Calculated properties

Within PET-OMat-S (machine-learned potential), the potassium copper phosphide KCu₄P₃ (No. 166) is found to have a polycrystalline shear modulus in the Voigt-Reuss-Hill approximation of 26.64 GPa, a Young's modulus (Voigt–Reuss–Hill average) of 70.00 GPa, an elastic stiffness c11 of 107.8 GPa, an elastic stiffness c12 of 62.38 GPa, an elastic stiffness c13 of 30.62 GPa and an elastic stiffness c33 of 105.7 GPa. Within r2SCAN, pyrite-type ruthenium disulfide (No. 205) (at 6 GPa) is found to have a bulk modulus B0 of 212 GPa. Sr₂Mg₂Au₂Si₃Ge (No. 5) was studied in PET-MAD-S 1.6 (machine-learned potential), where its minimum optical phonon frequency ω_min at the Γ point (imaginary modes negative) equals 59.23 1/cm. the lanthanum iridium hydride LaIrH₆ (No. 166) (-1.2% biaxial strain in the (11-20) plane) was studied in r2SCAN, where its mean atomic volume equals 9.2 Å^3/atom. BeCd₃Se₂Te₂ (No. 25) was studied in HSE06, where its calculated energy gap equals 1.56 eV. copper zinc silicon sulfide (No. 7) (+2.4% biaxial strain in the (100) plane, other dimensions held) was studied in r2SCAN, where its E(ε) − E(0) equals 11.79 meV/atom and its mean biaxial stress (tension positive) equals 4.156 GPa. Within optB88-vdW, Ta5Pt (C2/m) (-0.75% biaxial strain in the (100) plane) is found to have a mean density of states in a window of roughly ±0.2 eV centred on EF of 0.657 states/eV per atom, an E(ε) − E(0) of 1.593 meV/atom and a mean biaxial stress (tension positive) of -2.149 GPa. Within RPA@PBEsol, V₂BC (No. 38) (remark: doubtful: it includes the strain energy of another functional's geometry) is found to have a formation energy from the elements of -0.54 eV per atom. Within LDA, the molybdenum tungsten sulfide MoWS₆ (No. 103) (remark: doubtful: it includes the strain energy of another functional's geometry) is found to have a formation energy referenced to the P4/ncc phases of WS₃ and MoS₃ of -0.333 meV/atom. Cs4H4TeS3 (Cm) (on the lattice of Rb4H4TeS3) was studied in DD-PBE0, where its calculated energy gap equals 2.91 eV. the calcium gold arsenide CaAuAs (No. 187) (+3% uniaxial strain along [1-100]) was studied in r2SCAN+D3(BJ)-ATM+SOC, where its mean density of states in a window of roughly ±0.2 eV centred on EF equals 0.235 states/eV per atom, its mean carrier speed at the Fermi energy equals 4.375 10⁵ m/s, its E(ε) − E(0) equals 5.797 meV/atom and its σ (uniaxial, tension positive) equals 2.728 GPa. Ta2Mo (P4/nmm) was studied in PBEsol, where its elastic stiffness c33 equals 326.1 GPa, its elastic stiffness c44 equals 81.94 GPa, its νH equals 0.337, its speed of sound (longitudinal, polycrystalline) equals 4.750 km s⁻¹, its transverse wave speed cT in a polycrystalline solid equals 2.356 km s⁻¹ and its Debye temperature derived from elastic moduli equals 307.5 K. Within r2SCAN, ZrMoPt4 (Pmmm) is found to have a calculated energy gap of 0.00 eV. Within HSE06+BSE, NH₄I (No. 44) is found to have an Eb^exc of the direct-exciton ground state of 0.625 eV. TiIr (Cmmm) (-0.75% biaxial strain in the (001) plane) was studied in GAM, where its minimum optical phonon frequency ω_min at the Γ point (imaginary modes negative) equals 94.93 1/cm. BePb₃STe₃ (No. 160) was studied in r2SCAN0, where its mean atomic volume equals 33.9 Å^3/atom.